First-principles data

NaTbS2 in R-3m was studied in HSE06 (remark: 4f levels left out), where its computed band gap equals 3.2 eV.